First-principles data

K2NaUBr6 [P21/c, No. 14] / r²SCAN+U / unsigned quadrupole coupling constant (QCC) of Na 0.278 MHz / maximum sodium nuclear quadrupole resonance (NQR) frequency 0.141 MHz
RbKHfO3 [C2/c, No. 15] / r²SCAN / unsigned quadrupole coupling constant (QCC) of K 3.59 MHz / maximum potassium nuclear quadrupole resonance (NQR) frequency 1.84 MHz / main component Vzz of the EFG tensor at Hf -11.2 ×10²¹ V/m² / asymmetry parameter of the electric field gradient at Hf 0.76 / unsigned quadrupole coupling constant (QCC) of Hf 910 MHz / maximum hafnium nuclear quadrupole resonance (NQR) frequency 183 MHz
MgAl2(AsO4)2(OH)2·8H2O [P-1, No. 2] / r²SCAN / unsigned quadrupole coupling constant (QCC) of As 19.3 MHz / maximum arsenic nuclear quadrupole resonance (NQR) frequency 9.76 MHz
SrBiBSe4 [C2/m] / r²SCAN+rVV10 / unsigned quadrupole coupling constant (QCC) of Bi 400 MHz / maximum bismuth nuclear quadrupole resonance (NQR) frequency 65.3 MHz / main component Vzz of the EFG tensor at B 2.72 ×10²¹ V/m² / asymmetry parameter of the electric field gradient at B 0.01 / unsigned quadrupole coupling constant (QCC) of B 2.67 MHz / maximum boron nuclear quadrupole resonance (NQR) frequency 1.34 MHz
La4CuIn [C2/c] / r²SCAN / unsigned quadrupole coupling constant (QCC) of In 94.0 MHz / maximum indium nuclear quadrupole resonance (NQR) frequency 15.3 MHz
Sr2Pd2Ag [Immm, No. 71] / r²SCAN / unsigned quadrupole coupling constant (QCC) of Pd 194 MHz / maximum palladium nuclear quadrupole resonance (NQR) frequency 53.6 MHz / main component Vzz of the EFG tensor at Ag -10.9 ×10²¹ V/m² / asymmetry parameter of the electric field gradient at Ag 0.91
ScMnZn11 [C2/m, No. 12] / r²SCAN / unsigned quadrupole coupling constant (QCC) of Mn 12.1 MHz / maximum manganese nuclear quadrupole resonance (NQR) frequency 3.43 MHz
Sc4NIBr4 [C2/m] / r²SCAN+rVV10 / unsigned quadrupole coupling constant (QCC) of I 554 MHz / maximum iodine nuclear quadrupole resonance (NQR) frequency 153 MHz
Rb2GdYTe4 [P-3m1, No. 164] / r²SCAN+rVV10 / unsigned quadrupole coupling constant (QCC) of Gd 14.8 MHz / maximum gadolinium nuclear quadrupole resonance (NQR) frequency 7.40 MHz / main component Vzz of the EFG tensor at Y 0.30 ×10²¹ V/m² / asymmetry parameter of the electric field gradient at Y 0.00
Zr2NbB6 [P6/mmm, No. 191] / r²SCAN / unsigned quadrupole coupling constant (QCC) of Nb 45.6 MHz / maximum niobium nuclear quadrupole resonance (NQR) frequency 7.60 MHz / main component Vzz of the EFG tensor at B -0.22 ×10²¹ V/m² / asymmetry parameter of the electric field gradient at B 0.09 / unsigned quadrupole coupling constant (QCC) of B 0.216 MHz / maximum boron nuclear quadrupole resonance (NQR) frequency 0.108 MHz
Sr3Al2Ge2 [Immm, No. 71] / r²SCAN / unsigned quadrupole coupling constant (QCC) of Ge 7.86 MHz / maximum germanium nuclear quadrupole resonance (NQR) frequency 1.31 MHz
RbNiCr2O8 [P-3, No. 147] / r²SCAN+U / unsigned quadrupole coupling constant (QCC) of Ni 18.9 MHz / maximum nickel nuclear quadrupole resonance (NQR) frequency 9.45 MHz / main component Vzz of the EFG tensor at Cr 0.88 ×10²¹ V/m² / asymmetry parameter of the electric field gradient at Cr 0.91 / unsigned quadrupole coupling constant (QCC) of Cr 3.18 MHz / maximum chromium nuclear quadrupole resonance (NQR) frequency 1.79 MHz
CsZn3F9 [P6/mmm, No. 191] / r²SCAN / unsigned quadrupole coupling constant (QCC) of Zn 4.45 MHz / maximum zinc nuclear quadrupole resonance (NQR) frequency 1.28 MHz
BiCuS2 [R-3m, No. 166] / r²SCAN+rVV10 / unsigned quadrupole coupling constant (QCC) of Cu 49.8 MHz / maximum copper nuclear quadrupole resonance (NQR) frequency 24.9 MHz / main component Vzz of the EFG tensor at S 0.49 ×10²¹ V/m² / asymmetry parameter of the electric field gradient at S 0.00 / unsigned quadrupole coupling constant (QCC) of S 0.816 MHz / maximum sulfur nuclear quadrupole resonance (NQR) frequency 0.408 MHz
CuAsO3 [R-3, No. 148] / r²SCAN / unsigned quadrupole coupling constant (QCC) of As 13.8 MHz / maximum arsenic nuclear quadrupole resonance (NQR) frequency 6.89 MHz / main component Vzz of the EFG tensor at O -11.4 ×10²¹ V/m² / asymmetry parameter of the electric field gradient at O 0.76 / unsigned quadrupole coupling constant (QCC) of O 7.05 MHz / maximum oxygen nuclear quadrupole resonance (NQR) frequency 1.94 MHz
HoZnIn [P63/mmc] / r²SCAN / unsigned quadrupole coupling constant (QCC) of In 153 MHz / maximum indium nuclear quadrupole resonance (NQR) frequency 25.5 MHz
CaLaY14 [Amm2, No. 38] / r²SCAN / unsigned quadrupole coupling constant (QCC) of La 2.38 MHz / maximum lanthanum nuclear quadrupole resonance (NQR) frequency 0.502 MHz
CsLiCeBr5 [C2/c, No. 15] / r²SCAN+U / unsigned quadrupole coupling constant (QCC) of Li 0.023 MHz / maximum lithium nuclear quadrupole resonance (NQR) frequency 0.013 MHz
TiAuGa2 [P4/mmm] / r²SCAN / unsigned quadrupole coupling constant (QCC) of Ga 31.2 MHz / maximum gallium nuclear quadrupole resonance (NQR) frequency 15.7 MHz
Rb3HCl2 [P-3m1] / r²SCAN+rVV10 / unsigned quadrupole coupling constant (QCC) of Cl 0.904 MHz / maximum chlorine nuclear quadrupole resonance (NQR) frequency 0.452 MHz
Zr3NiIr2Zn2In [Amm2, No. 38] / r²SCAN / unsigned quadrupole coupling constant (QCC) of Zn 4.63 MHz / maximum zinc nuclear quadrupole resonance (NQR) frequency 1.27 MHz / main component Vzz of the EFG tensor at In 5.97 ×10²¹ V/m² / asymmetry parameter of the electric field gradient at In 0.46 / unsigned quadrupole coupling constant (QCC) of In 111 MHz / maximum indium nuclear quadrupole resonance (NQR) frequency 18.2 MHz
Sc3CuN [Imma, No. 74] / r²SCAN / unsigned quadrupole coupling constant (QCC) of N 0.102 MHz / maximum nitrogen nuclear quadrupole resonance (NQR) frequency 0.093 MHz
ScZr9In2 [P4/mmm] / r²SCAN / unsigned quadrupole coupling constant (QCC) of In 35.5 MHz / maximum indium nuclear quadrupole resonance (NQR) frequency 5.92 MHz
LaCoP [I41md] / r²SCAN / unsigned quadrupole coupling constant (QCC) of Co 63.2 MHz / maximum cobalt nuclear quadrupole resonance (NQR) frequency 12.9 MHz / main component Vzz of the EFG tensor at P -0.87 ×10²¹ V/m² / asymmetry parameter of the electric field gradient at P 0.15
ScNiSn3 [Cmmm, No. 65] / r²SCAN / unsigned quadrupole coupling constant (QCC) of Ni 8.03 MHz / maximum nickel nuclear quadrupole resonance (NQR) frequency 4.30 MHz
Ca2AlTiSi2O9F [P1, No. 1] / r²SCAN / unsigned quadrupole coupling constant (QCC) of Ti 15.1 MHz / maximum titanium nuclear quadrupole resonance (NQR) frequency 3.10 MHz / main component Vzz of the EFG tensor at F 7.23 ×10²¹ V/m² / asymmetry parameter of the electric field gradient at F 0.65
SbOF3 [P212121, No. 19] / r²SCAN / unsigned quadrupole coupling constant (QCC) of O 9.33 MHz / maximum oxygen nuclear quadrupole resonance (NQR) frequency 2.69 MHz
Mg2MnAu8 [C2/m, No. 12] / r²SCAN / unsigned quadrupole coupling constant (QCC) of Mn 8.70 MHz / maximum manganese nuclear quadrupole resonance (NQR) frequency 2.45 MHz
NaCuI2Br6 [P-1, No. 2] / r²SCAN+rVV10 / unsigned quadrupole coupling constant (QCC) of Cu 59.1 MHz / maximum copper nuclear quadrupole resonance (NQR) frequency 29.8 MHz / main component Vzz of the EFG tensor at I 152 ×10²¹ V/m² / asymmetry parameter of the electric field gradient at I 0.17 / unsigned quadrupole coupling constant (QCC) of I 2525 MHz / maximum iodine nuclear quadrupole resonance (NQR) frequency 753 MHz
Ca3GaO [Pm-3m] / r²SCAN / unsigned quadrupole coupling constant (QCC) of Ga 16.0 MHz / maximum gallium nuclear quadrupole resonance (NQR) frequency 7.99 MHz / main component Vzz of the EFG tensor at O -0.79 ×10²¹ V/m² / asymmetry parameter of the electric field gradient at O 0.00 / unsigned quadrupole coupling constant (QCC) of O 0.492 MHz / maximum oxygen nuclear quadrupole resonance (NQR) frequency 0.148 MHz
RbSbBrF3 [P-1, No. 2] / r²SCAN / unsigned quadrupole coupling constant (QCC) of Sb 405 MHz / maximum antimony nuclear quadrupole resonance (NQR) frequency 120 MHz / main component Vzz of the EFG tensor at Br -10.0 ×10²¹ V/m² / asymmetry parameter of the electric field gradient at Br 0.32 / unsigned quadrupole coupling constant (QCC) of Br 74.9 MHz / maximum bromine nuclear quadrupole resonance (NQR) frequency 38.1 MHz
Mg2Ni3Sn [R-3m, No. 166] / r²SCAN / unsigned quadrupole coupling constant (QCC) of Ni 12.7 MHz / maximum nickel nuclear quadrupole resonance (NQR) frequency 6.56 MHz / main component Vzz of the EFG tensor at Sn -16.5 ×10²¹ V/m² / asymmetry parameter of the electric field gradient at Sn 0.00